DFT results

B2 CsBr | DFT (PBEsol) | total (electronic + ionic) dielectric constant 8.0 [measured: static permittivity 6.66 (290 K)]
NaMgBO₃ (C2/c), under uniaxial strain of -1% in the [100] direction | DFT (PBE) | total (electronic + ionic) dielectric constant 8.6
Ga₂AlN₃ (R3), under biaxial strain of +1.2% in the (0001) plane | DFT (PBE) | total (electronic + ionic) dielectric constant 10.4
cubic perovskite CsHgF₃, +2.4% (001) biaxial strain, out-of-plane dimension fixed | DFT (PBEsol) | total (electronic + ionic) dielectric constant 18.5
zinc-blende AlP, under biaxial strain of -0.8% in the (110) plane | DFT (PBE) | total (electronic + ionic) dielectric constant 10.3 [measured: unstrained AlP (zincblende, F-43m): static permittivity 9.8 (298 K)]
MgZn₄S₅ (R3m), under biaxial strain of +3% in the (0001) plane | DFT (PBE) | total (electronic + ionic) dielectric constant 9.6
SnSi₄C₅ (I-4) | DFT (PBEsol) | total (electronic + ionic) dielectric constant 11.4
SrMg₂N₂ (P4mm), under uniaxial strain of -1.5% in the [100] direction | DFT (PBEsol) | total (electronic + ionic) dielectric constant 21.9
GaAlP₂ (R3m), under biaxial strain of -2.4% in the (0001) plane | DFT (PBEsol) | total (electronic + ionic) dielectric constant 11.3
rock-salt KF, under uniaxial strain of -1% in the [001] direction | PBE+D3(BJ) | total (electronic + ionic) dielectric constant 5.8 [measured: unstrained KF (NaCl type, Fm-3m): static permittivity 5.5 (infrared reflectivity oscillator fit)]
HfZrO4 (P21/c) | DFT (PBEsol) | total (electronic + ionic) dielectric constant 30.8 [measured: Hf0.5Zr0.5O2 (alloy, mixed orthorhombic/tetragonal): static permittivity 36 (298 K, 10 nm ALD film, oxygen-rich (10 s ozone dose), 1 kHz, zero bias, small-signal capacitance)]
HfSiC₂ (P3m1), under biaxial strain of -1% in the (11-20) plane | DFT (PBE) (remark: doubtful) | total (electronic + ionic) dielectric constant 18.6
AlN, under uniaxial strain of +1.5% in the [11-20] direction | DFT (PBEsol) | total (electronic + ionic) dielectric constant 8.7 [measured: unstrained AlN (wurtzite, P63mc): static permittivity 9 (at 1 MHz)]
rock-salt RbBr | DFT (PBEsol) | total (electronic + ionic) dielectric constant 5.3 [measured: static permittivity 4.86 (298 K)]
cubic CeO₂, +1% (001) biaxial strain, out-of-plane dimension fixed | DFT (PBEsol) (remark: doubtful: the differences between the cells may be largely numerical noise or rounding) | total (electronic + ionic) dielectric constant 30.5 [measured: unstrained CeO2 (cubic, Fm-3m): static permittivity 26]
4H-SiC, +4.5% (0001) biaxial strain, out-of-plane dimension fixed | DFT (PBE) | total (electronic + ionic) dielectric constant 11.1 [measured: unstrained SiC (4H, P63mc): static permittivity 9.7 (300 K)]